Computed values

Compound  Space group  Case  Functional  Remark  Result
bixbyite In2O3  Ia-3  Ga_In–Zr_In center, charge +1, on the In site with 6 O at 2.18 Å and the In site with 6 O at 2.13 to 2.23 Å  r2SCAN meta-GGA  such values missed their lab check  initial-state ΔBE(O 1s) vs. defect-free crystal (single atom at r = 0.8 Å from defect center) 0.36 eV; O 1s E_B(defective) − E_B(pristine), initial state only, single atom, 3rd highest value of 3 kinds of site at 2.5 Å from the defect centre 0.26 eV; initial-state O 1s core-level shift (ΔBE) from pristine bulk for one atom in the shell 2.5 Å from the defect center, ranked 2nd of the shell's 3 site classes by decreasing value 0.42 eV; initial-state O 1s core-level binding-energy shift relative to the perfect crystal (single atom 2.5 Å from the defect center, highest value among 3 inequivalent sites at that distance) 0.52 eV; initial-state ΔBE(O 1s) vs. defect-free crystal (single atom at r = 2.6 Å from defect center) 0.24 eV; initial-state ΔBE(O 1s) vs. defect-free crystal (single atom at r = 2.9 Å from defect center) 0.29 eV
the reaction SiH3N(CH3)2* → SiH2N(CH3)2* + H* on Ni/Si-terminated NiSi(111) precovered with 8.6 CO per nm²  -  1.16 nm² cell  optB88-vdW//rev-vdW-DF2  the same calculation in rev-vdW-DF2 missed its lab check on clean surfaces' barriers; the barrier may be too high, as the path starts above the reactants' lowest state; the surface itself rearranges; the layer rearranges into a higher form than its reference, and a lower one may exist  transition-state energy referenced to the vapor-phase reactant 0.37 eV
Si0.5Ge0.5(100)-(2×1), with one Cl on each dimer atom  -  Si atom (in H2ISi; bonded to 2 H and I, and to Cl of the surface) of reacted SiH2I2 (split into ClH2ISi (with Cl from the slab, with no bond to the surface) and I (on Ge)), coverage 0.82 per nm²  r2SCAN on r2SCAN+rVV10 geometries  one random arrangement of the alloy; other products may be lower  ground-state QTAIM charge of Si 2.57 e; final-state Bader charge of Si, including the core-hole charge 1.48 e; number of electrons gained by the adsorbate on core-hole formation from Bader analysis, which overestimates the charge transfer 0.50
baddeleyite (ZrO2)  -  C_O–Sr_Zr center, charge +1, spin 1/2, on the O site with 3 Zr at a mean 2.09 Å, about C1 symmetry, nucleus: Zr with 6 O at 2.00 to 2.30 Å and 1 C at 2.43 Å, 2.43 Å from the atom with the most spin  HSE06 hybrid DFT  this charge is never the stable one  quadrupolar coupling constant of ⁹¹Zr -51.2 MHz; η 0.77; Voronoi spin population of the atom 0.067 electrons; s contribution to the site's PAW-sphere spin magnetisation 0.009 electrons; PAW-sphere p spin population of the atom 0.003 electrons; d contribution to the site's PAW-sphere spin magnetisation 0.041 electrons
amorphous In-Ga-Zn oxide (In:Ga:Zn = 3:2:1)  -  In atom (bonded to 6 O; 3.61 Å from the defect) at an O vacancy holding one H (charge -1; as H on metal; the missing O was bonded to 1 In, 1 Ga and 1 Zn; nearest metals In at 1.9 Å, Ga at 2.0 Å, Zn at 2.4 Å, In at 2.5 Å and Ga at 3.0 Å)  r2SCAN meta-GGA  not checked against measurements; a learned potential made the glass; it may ionize in a larger cell; metals trap two of the electrons, and in HSE06 such forms are almost never as stable as charge +1; includes a lasting rearrangement of the glass; without the cell's charged background, about 0.2 eV higher per unit of positive charge; with the core hole its sign may differ  initial-state In 1s binding energy relative to the average for indium in the defect-free film 0.21 eV; initial-state In 1s core-level binding energy shift relative to the same atom in the defect-free structure 0.13 eV
a-Si:H with 10 at.% H (H12Si108 model)  -  reaction Si-H + NH3 → Si-NH2 + H2 of one molecule with one Si-H bond, at one 1.5 Å bond picked as typical, with the attacked Si bonded to H at 1.50, Si at 2.33, Si at 2.35 and Si at 2.48 Å, and the leaving H to 1 Si  r2SCAN+rVV10  barely checked against measurements; a learned potential made the glass; some cells of the glass have a lower form; probably about 0.2 eV too low, to judge by coupled cluster on molecules; the highest of 2 saddles  E(TS) − E(free molecule) − E(empty glass) 1.13 eV
amorphous Ga-Zn oxide (Ga:Zn = 1:1)  -  O atom (neighbours Ga at 1.83 Å (which has 4 O), Zn at 1.92 Å (3 O), Zn at 1.92 Å (4 O); 2.86 Å from the defect) at an O vacancy (charge 0; the missing O was bonded to 1 Ga and 2 Zn; nearest metals Ga at 1.5 Å, Zn at 1.6 Å, Zn at 1.7 Å, Zn at 3.5 Å and Zn at 3.6 Å)  HSE06 on r2SCAN geometries  such values missed their lab check; a learned potential made the glass  ¹⁷O NMR quadrupolar coupling parameter C_Q 5.61 MHz; quadrupole asymmetry parameter η 0.74
ZnGaInO4  P2/m  Li_Zn–Zn_Ga center, Ga and Zn ordered in rows, charge -1, spin 1/2, about C1 symmetry, nucleus: O with 2 Ga at 1.85 to 1.90 Å and 1 Zn at 1.99 Å, 2.83 Å from the atom with the most spin  PBEsol on HSE06 geometries  -  ¹⁷O isotropic hyperfine coupling constant -2.55 MHz; electron–nuclear dipolar coupling constant T for ¹⁷O (A∥ = A_iso + 2T) -7.37 MHz; e²qQ/h for ¹⁷O 5.46 MHz; Voronoi spin population of the atom 0.043 electrons
bare Rh(111)  -  ordered monolayer of the amine C12H27N (R-NH2 → RNH2*, R = dodecyl), 4.02 molecules per nm², 1 per cell  BEEF-vdW on rev-vdW-DF2 geometries  not checked against measurements  SAM formation energy per molecule vs the unfunctionalized surface and gas-phase precursor (negative if exothermic) -1.40 eV; substrate work function before coating 5.36 eV
α-cristobalite SiO2(101) with 4.9 single silanols per nm²  -  reaction O-H* + SiH2Me2 → O-SiHMe2* + H2 (first ligand exchange), 1.63 nm² cell  transition-state theory on r2SCAN+rVV10  this method missed its lab check on barriers  log10 of the barrier-crossing rate in s⁻¹ per vacant site from the gas phase at 100 °C and 1 Torr -14.5; log10 of the barrier-crossing rate in s⁻¹ per vacant site from the gas phase at 200 °C and 1 Torr -11.2; log10 of the barrier-crossing rate in s⁻¹ per vacant site from the gas phase at 300 °C and 1 Torr -9.0; log10 of the barrier-crossing rate in s⁻¹ per vacant site from the gas phase at 400 °C and 1 Torr -7.4; log10 of the first-order rate constant in s⁻¹ for barrier crossing from the adsorbed state at 100 °C -8.3; log10 of the first-order rate constant in s⁻¹ for barrier crossing from the adsorbed state at 200 °C -4.0
In-Ga-Zn oxide (amorphous, 2:3:1 metal atomic ratio)  -  O atom (bonded to 3 Ga; 2.92 Å from the defect) at interstitial H (charge +1; as a hydroxyl; nearest metals Ga at 2.4 Å, Ga at 2.6 Å, In at 2.7 Å, Ga at 2.8 Å and Ga at 3.0 Å)  HSE06 on r2SCAN geometries  such values missed their lab check; a learned potential made the glass; the sign means little, as η is near 1  ¹⁷O NMR quadrupolar coupling parameter C_Q 3.59 MHz
SiO2 on GaN(1-100)  -  Ga atom (bonded to 1 H at 1.54 Å and 3 N at 1.96 to 2.01 Å; bonded to the added H; 0.7 Å into the GaN from the interface) at an N vacancy with added 2 H (charge +1; 0.3 Å into the amorphous SiO2 from the interface) in a stack  HSE06 ΔSCF  atoms' shifts narrowly missed their lab check; one small model of the interface; atoms move off their sites; a lower structure may be missing  Ga 2p core-level shift relative to the mean binding energy inside defect-free GaN 0.25 eV
bare Ge(100), with buckled dimers (p(2×2))  -  O atom (in MoO2; bonded to Mo, and to Ge of the surface) of the adsorbed product of the step MoO2Cl* → MoO2* + Cl* (earlier: MoO2Cl2 dissociates at its bond to Cl), coverage 0.78 per nm²  r2SCAN+rVV10  the product may have lower forms  oxygen–molybdenum bond length 1.88 Å; O–Ge(surf) bond length 1.87 Å; Δz above the uppermost heavy atom of the adsorbate-free surface 1.0 Å
Ti(OH)Br3···H2O precursor complex on the gas-phase protolysis pathway to Ti(OH)2Br2 + HBr  -  singlet  PBE0-D3(BJ)//ωB97X-D3(BJ)  not checked against measurements  298 K enthalpy referenced to the isolated reactants -33.6 kJ/mol
fluorinated anatase-phase TiO2(001) with 4.7 nm⁻² terminal F, after adsorbing 4.7 nm⁻² of HF  -  1.28 nm² cell  RPBE//r2SCAN+rVV10  a rebuilt layer, which a real surface needn't reach  ΔV_vac relative to the unmodified surface, referenced to the bulk-like potential in the slab interior -0.63 eV
cubic Y2O3  Ia-3  Ca_Y–F_O center, charge +1, spin 1/2, on the Y site with 6 O at a mean 2.28 Å, about C1 symmetry, nucleus: O with 3 Y at 2.31 to 2.55 Å and 1 Ca at 2.48 Å, with the most spin  r2SCAN on HSE06 geometries  -  e²qQ/h for ¹⁷O -11.8 MHz; Voronoi spin population of the atom 0.638 electrons